Calculated properties

[RPBE on rescaled rev-vdW-DF2 geometries] nitrogen in-diffusion at the stepped Ir(211) surface, N coverage 9.6 nm⁻² (7 per cell), least strongly bound atom, lowest-energy adsorption site → lowest-energy subsurface site (depth ≤ 2.15 Å), others stay on the surface (remark: not checked against measurements; metastable, as a structure with two adatoms bonded lies lower): effective barrier for the overall process, ZPE not included = 1.60 eV
[r²SCAN ΔSCF on r²SCAN+rVV10 geometries] adsorbate-free Ti(0001), surface Ti atom (bonded to 9 Ti, and to Cl of the adsorbate; 0.1 Å below the adsorbate-free surface's top heavy atom; one of 4 alike) beside reacted HfCl4 (split into Cl2Hf (on Ti) and 2 × Cl (on Ti)), coverage 0.84 × 10¹⁴ cm⁻² (remark: its lab check passed, but had no case like this; other products may be lower): Ti 2p3/2 core-level binding energy (CLBE, Fermi-level reference, aligned to one measured peak) = 453.72 eV, binding energy offset of the titanium 2p3/2 photoemission peak from the substrate's own peak = -0.01 eV, initial-state part of BE(Ti 2p3/2) − BE(substrate Ti 2p3/2) = 0.15 eV, core-hole screening contribution to the Ti 2p3/2 BE shift relative to the substrate signal = -0.16 eV
[r²SCAN ΔSCF] ZrHfO4 (Pc), Ga–Ta defect pair (Ga_Hf–Ta_Hf), polar orthorhombic phase, Hf and Zr in alternate (001) planes, charge -2, atom: Ta with 7 O at 1.90 to 2.17 Å, part of the defect (remark: such values missed their lab check, which had only other elements; the frozen core may make Ta's shifts 10 to 20% too large): initial-state component of the Ta 4f XPS chemical shift, referenced to tantalum substituting for hafnium in the +1 charge state = -1.12 eV
[r2SCAN] WSi2 (I4/mmm), N at a vacancy trap on the Si sublattice, N with 1 Si and 4 W neighbors: lowest of the three local vibrational mode energies of N (host atoms fixed) = 55 meV, ħω_2 of N in the frozen host (ω1 ≤ ω2 ≤ ω3) = 55 meV, highest vibrational mode energy ħω of N (host atoms fixed) = 66 meV
[RPBE] In at the Ir/TiN coincidence phase boundary with (111) planes facing each other and Ti-terminated TiN, one impurity atom per 1.02 nm², near-coincidence match of 16:13 surface cells, in-plane rotation 13.9°, misfit accommodated by straining TiN 0.8% and 0.8% (remark: not checked against measurements; an idealized interface, with no sites tried inside the TiN): segregation energy at the most stable site, relative to a substitutional site in bulk Ir (negative = favorable segregation) = -0.39 eV
[r²SCAN+rVV10 on rev-vdW-DF2 geometries] pristine (110) surface of rutile GeO2, ordered monolayer of the carboxylic acid C19H38O2 (R-COOH → RCOO* + H*, R = octadecyl, H* on a surface anion), 1-molecule cell, 2.8 molecules/nm² (remark: this kind of calculation missed its lab check; sensitive to the slab's thickness; such changes were mostly too negative): work function change upon coating (vacuum level shift, no band bending) = -2.60 eV
[CCSD(T)//ωB97X-D3(BJ)] gaseous B(CH2tBu)Cl2, name: dichloro(neopentyl)borane: ionisation energy (vertical) = 10.85 eV, AIE = 9.99 eV
[PBE0-D3(BJ)//ωB97X-D3(BJ)] gas-phase dissociative ionization e⁻ + ZrCl3(dmae) → ZrCl2(dmae) + Cl⁺ + 2 e⁻, dmae: 2-dimethylaminoethoxo (remark: not checked against measurements): thermochemical threshold at 0 K = 17.87 eV
[r2SCAN] ZrSiO4 (I41/amd), interstitial Mn, in the lowest form on its migration path (remark: the supercell may bias an open shell's anisotropy; not checked against measurements): lowest diagonal component of the elastic dipole tensor in its principal axes, for charge state +3 and a Fermi level at the valence band edge (positive if it swells the crystal) = 11.9 eV, intermediate principal component of the defect elastic dipole in charge state +3, Fermi energy at the valence-band maximum, positive for a defect that expands the host = 13.9 eV, maximum eigenvalue of the elastic dipole tensor Pij for q = +3 and EF = E_VBM (positive = expansive) = 20.8 eV
[rev-vdW-DF2] reaction Ru(EtCp)(dmpd)* → Ru(EtCp)* + dmpd* on Ru(10-15) precovered with 5.9 O per nm², 1.69 nm² cell, dmpd: 2,4-dimethylpentadienyl (remark: this method missed its lab check on clean surfaces' barriers; the barrier may be far too high, as the path may not begin at the reactant's lowest pose; the layer rearranges into a higher form than its reference, and a lower one may exist; the search may have missed a lower arrangement of the layer): TS energy vs. gas-phase reactant = -2.31 eV
[transition-state theory on PBEsol with r²SCAN+rVV10's prefactor] single Fe atom adsorbed on the pristine β-Si3N4(0001) surface (remark: the same calculation in r2SCAN+rVV10 missed its lab check on barriers; the surface is metastable, as it has a lower form): hopping rate per path in the easiest direction at 25 °C = 7e-17 s⁻¹, hopping rate per path in the easiest direction at 100 °C = 4.1e-11 s⁻¹, hopping rate per path in the easiest direction at 250 °C = 0.00016 s⁻¹, hopping rate per path in the easiest direction at 400 °C = 0.69 s⁻¹
[LAK ΔSCF on r²SCAN geometries] amorphous Ga-Zn oxide (Ga:Zn = 1:2), O atom (neighbours Zn at 1.80 Å (which has 3 O), Ga at 1.89 Å (4 O), Zn at 1.99 Å (5 O), Zn at 2.16 Å (4 O); 3.59 Å from the defect) at an O vacancy (charge +2; the missing O was bonded to 1 Ga and 3 Zn; nearest metals Zn at 2.5 Å, Zn at 2.7 Å, Zn at 2.8 Å, Zn at 2.9 Å and Ga at 3.0 Å) (remark: not checked against measurements; a learned potential made the glass; includes a lasting rearrangement of the glass; without the cell's charged background, about 0.2 eV higher per unit of positive charge): ΔBE(O 1s) relative to the O mean in the defect-free film = -0.01 eV
[B3LYP-D4/C-PCM] second transition state in the aqueous oxidation of the Si-H bond of SiH2(SiH3)-H (a cluster model of silicon) by H2O2 with F⁻, 3 further explicit waters, etchant at 1 mol/L, its parts already together, multistep oxidation; at this point: H-O forms, Si-H breaks, O-O breaks and H transfer: length of the Si–H bond to the leaving group = 1.644 Å, magnitude of the imaginary wavenumber = 718 cm⁻¹
[r2SCAN] interstitial O at the coincidence interface of IrAl(110) with O-terminated α-quartz SiO2(0001), one solute atom per 1.27 nm², matched at 10:6 surface cells, rotated by 0°, SiO2 strained by 1.4% and -0.6% (remark: not checked against measurements; an idealized interface, with no sites tried inside the SiO2; the partner has distorted; may depend strongly on the coverage; the host has moments that may be an artifact; the conductor would break within itself first; the fracture surfaces are metastable; the bare oxygen-rich face may have a lower form): EFS^seg, bulk IrAl interstitial site to IrAl fracture surface (negative if bound) = -5.85 eV
[HSE06+D3(BJ)] Al–F group in place of an Al–O• dangling bond near the interface of amorphous Al2O3 on monolayer WSe2, 1.0 Å into the a-Al2O3 from interface 2 (remark: one site in one model; a nearby site is lower; a lower state of another sort isn't counted; includes a wider rearrangement of the stack; the defect moves or rebonds away from this site; not checked against measurements): passivation reaction energy (negative if exothermic) exchanging atoms with F2 molecules and O2 molecules (Fermi level at mid-gap of monolayer WSe2) = -2.54 eV
[HSE06] As on Ga's site in free-standing monolayer GaS (remark: such sites, shapes and spins missed their lab check): total magnetic moment (spin only) in charge state -2 = 0.0 μB, shortest As–S interatomic distance at charge -2 = 2.31 Å, Bader charge on As (q = -2) = -0.20 e
[RPBE//r²SCAN+rVV10] fluorinated rutile SnO2(110) surface with F coverage of 9.3 nm⁻², reaction Sn* + 4 F* + N2H4(g) → Sn vacancy + SnF4(N2H4)(g) at a top Sn atom (originally bonded to 5 O and 1 F), surface unit cell of 1.29 nm² (remark: not checked against measurements; sensitive to the slab's thickness): ΔE_overall per atom removed = 1.73 eV
[HISS + transition-state theory with a kT/h prefactor] N vacancy near the interface of SiO2 on the polar faces of GaN, 0.7 Å into the GaN from interface 2, the N face, (000-1), of GaN against SiO2, total charge +1, reaction: among the atoms of the N vacancy + H2, a step that breaks Ga-H and Si-H and forms Ga-H and Si-H (remark: one path at one site in one model; a more direct path may be much lower; the products have a lower arrangement; not checked against measurements): log10 of the backward rate constant in s⁻¹, including ZPE correction, at 125 °C = 8.5, log10 of the backward rate constant in s⁻¹, including ZPE correction, at 400 °C = 10.5
[r²SCAN+rVV10 on rescaled r²SCAN geometries] Ta2N (P-31m), S at a vacancy trap on the Ta sublattice (remark: not checked against measurements; the lowest interstitial has a host atom off its site, which may take a high barrier to reach; in the undisturbed crystal it would dissolve less, bind to vacancies more strongly and perhaps move faster): log10 of the vacancy-to-host-atom ratio at which half of the sulfur is trapped at 100 °C = -41.4, log10 of the vacancy-to-host-atom ratio at which half of the sulfur is trapped at 400 °C = -23.3, log10 of the vacancy-to-host-atom ratio at which half of the sulfur is trapped at 800 °C = -14.9
[r²SCAN+rVV10//rev-vdW-DF2] SiH3SiHSiH3 on δ-Ni2Si(100) in the b < a < c setting, Ni-terminated, precovered with Cl (5.7 nm⁻²), 1.05 nm² surface supercell (remark: the same calculation in rev-vdW-DF2 missed its lab check on clean surfaces): formation energy referenced to gas-phase SiH4 and H2 = -1.84 eV
[r²SCAN+rVV10] polar orthorhombic (Pca21) Hf0.5Zr0.5O2 with Sr on 3.12% of the cation sites and compensating vacancies on 1.56% of the O sites, ε = -3% (biaxial), (111) film, Zr16Hf15SrO63 SQS supercell, uniform P reversal along the tetragonal-mediated path (remark: not checked against measurements; the tetragonal structure is distorted): polarisation switching barrier = 49.1 meV per formula unit, energy offset of the reversed-polarization state from the starting state, without dopant migration = 47.6 meV per formula unit, Ps = ΔP/2 along the c axis = 51.5 μC cm⁻², spontaneous polarization Ps perpendicular to the film plane = 31.0 μC cm⁻²
[LAK on r²SCAN geometries] InAlP2 (P-4m2) with Mg on 6.25% of the In sites (6.8×10²⁰ cm⁻³), ordered alloy, periodic array of neutral dopants, at the undoped r2SCAN lattice, no spin-orbit coupling (remark: not checked against measurements): Fermi level position below the valence band maximum = 0.187 eV, Fermi level position below the conduction band minimum = 2.526 eV
[ωB97M-V//r²SCAN+rVV10] HfF4(-111), reaction Hf* + 4 F* + 2 Hhfac(g) → Hf vacancy + HfF2(hfac)2(g) + 2 HF(g) at a top Hf atom (originally bonded to 6 F), 1.78 nm² cell (remark: r2SCAN+rVV10 missed its lab check on which materials etch): ΔE_overall per atom removed = 2.32 eV
[LDA] rutile TiO2 with 1 Zn for Ti and 2 interstitial H in 16 formula units, lowest arrangement found, stress-free, space group P-1, the ideal rutile cell's axes a ≤ b, single domain at 0 K and fixed strain (remark: the same calculation in r2SCAN+rVV10 missed its lab check; the rutile cell can't hold a distortion that may lower it; functionals disagree on whether it's polar; undoped rutile TiO2 comes out much too soft): large-signal εr (E ∥ c, ±1 MV/cm) = 180, field-induced polarization at 1 MV/cm along the c axis = 15.83 μC cm⁻², energy stored per unit volume in a 1 MV/cm field parallel to c = 7.37 J/cm³